Calculated properties

VGe2 (vanadium digermanide) (space group I4/mmm) by PET-OMat-S (machine-learned potential) => V/N 14.9 Å³/atom
OF2 (oxygen difluoride) (space group I4_1/amd), external pressure of 0.5 GPa by mTASK => theoretical direct gap Eg,dir 5.023 eV
CuAu-ordered GaAlN2 (space group P-4m2) by PBE0 => theoretical direct gap Eg,dir 4.894 eV
Pb3ZnS2Te2 (space group R3m) by r²SCAN (remark: doubtful) => hole effective mass (harmonic mean over directions) 0.355 m₀
ordered HgSi0.25Ge0.75Te (space group P3m1), -1.5% (0001) biaxial strain by r²SCAN => strain perpendicular to the (0001) plane 2.023 %
cubic rubidium calcium chloride by AFQMC => V/N 30.6 Å³/atom
Zn2P (space group C2/m) by r²SCAN => density of states N(E) averaged over approximately EF ± 0.4 eV 0.286 states/eV per atom, maximum phonon frequency at Γ (simulation cell) 459.3 1/cm
NaAlBiH (space group P63mc) by evGW0@r²SCAN => theoretical energy gap 1.92 eV
Ba2Sb (space group Fm-3m) by r²SCAN (remark: doubtful: two programs disagree under PBEsol) => λep 0.252
ordered Sc0.25In0.25Ga0.5N (space group R-3m), -2.4% (0001) biaxial strain by GGA-PBEsol => strain perpendicular to the (0001) plane 1.148 %
TaCrSiC3 (space group P3m1) by TM => magnetic moment 0.25 μB per atom
Bi3ScSe3Te3 (space group R3m) by HSE06+D3(BJ) => theoretical energy gap 1.21 eV
ordered ZrHfSi0.25Ge0.75 (space group I4mm) by LDA => density of states N(E) averaged over approximately EF ± 0.4 eV 0.655 states/eV per atom
Ca2PtCu3 (space group R-3m) by r²SCAN => ΔEf -0.41 eV atom⁻¹
BePbGe2P4 (space group I-4), on the lattice of BeCdGe2P4 by r²SCAN (remark: without LO-TO splitting) => maximum zone-center phonon frequency (no LO-TO splitting) 536 1/cm
PdNi2Ge4 (space group R-3m), ε_biax = +4.5% in the (0001) plane, all other strains zero by AM05 => density of states N(E) averaged over approximately EF ± 0.2 eV 0.390 states/eV per atom
ScIrGa2 (space group Cmcm), -1.5% uniaxial strain along [010] by GGA-PBEsol (remark: without LO-TO splitting) => maximum zone-center phonon frequency (no LO-TO splitting) 240 1/cm
Ti3WPd2 (space group Cmmm), external pressure of 1.5 GPa by LDA => V/N 14.8 Å³/atom
C2F4 (tetrafluoroethylene) (space group P2_1/c), external pressure of 3 GPa by HSE06+D3 => lowest optical phonon frequency at Γ (imaginary shown as negative) 75.02 1/cm
RbVOBrCl3 (space group P1) by r²SCAN => bulk modulus K 10 GPa
Cu2ScAlCl8 (space group C2) by r²SCAN+D3(BJ) => maximum phonon frequency at Γ (simulation cell) 484.7 1/cm, mixing energy relative to CuScCl4 and CuAlCl4 in the I-4 structure 1.168 meV atom⁻¹
Hg7SeTe6 (space group R3m) by GGA-PBEsol => single-crystal elastic constant C44 12.10 GPa, Hill-averaged Poisson ratio 0.354, polycrystalline longitudinal elastic wave velocity vl 2.784 km/s, transverse acoustic velocity vT in polycrystalline form 1.324 km/s, θD^el 137.3 K
Cu2HgGeTe2SSe (space group Cm) by r²SCAN => crystallographic density Dx 6.357 g cm⁻³, average nearest-neighbor distance 2.430 Å, length of lattice vector a 8.379 Å, cell parameter along the b axis 8.432 Å, c-axis lattice parameter 7.031 Å, lattice angle β of the conventional cell 126.3 degrees
In2Te5 (diindium pentatelluride) (space group I4/m), -1.5% (001) biaxial strain by HSE12s => theoretical energy gap 1.56 eV